{"compound": "Pb4Po3Te", "space_group": "Pm-3m", "method": "optB88-vdW", "remark": "without LO-TO splitting", "highest optical phonon frequency at Γ [cm⁻¹]": 70}
{"compound": "Zr2MoSi2", "space_group": "P4/mbm", "method": "PBEsol", "bulk modulus [GPa]": 176}